| crystal | space group | system | method | remark | lowest q = 0 optical phonon frequency ν_opt (minus sign if imaginary) [cm-1] |
|---|---|---|---|---|---|
| Ta₄WC₅ | R3m, no. 160 | - | PET-OMAD-S (machine-learned potential) | doubtful: it relaxed to a cell whose proportions differ from the given one's by over 8% | 53.08 |
| NiV₂ | I4/mmm, no. 139 | - | DFT (PBEsol) | - | 190.5 |
| CuAg | P4/mmm, no. 123 | - | SevenNet-l3i5 (machine-learned potential) | - | 138.6 |
| UAl3 | Pm-3m | - | r2SCAN meta-GGA | not the ground state; doubtful | 169.4 |
| Fe2NiZnP | P4/mmm | - | PET-OMat-S (machine-learned potential) | not the ground state | -121.5 |
| MnNaCs₂H₆ | P-3m1, no. 164 | - | MACE-MPA-0 (machine-learned potential) | - | 45.45 |
| ZrSi3CGe3 | P3m1 | - | GFN1-xTB (tight binding) | - | 34.57 |
| NiCoFe₂ | P4/mmm, no. 123 | - | DFT (PBEsol) | - | 190.4 |
| CO₂ | R-3c, no. 167 | at 1 GPa | rVV10 | - | 40.18 |
| Bi₂Ni₉Mo | P4/mmm, no. 123 | - | MACE-MPA-0 (machine-learned potential) | - | 55.69 |
| CuLi₃Cl₄ | R3m, no. 160 | - | WC | - | 23.71 |
| MnTaSc₂ | Imm2, no. 44 | - | DFT (PBEsol) | - | 113.6 |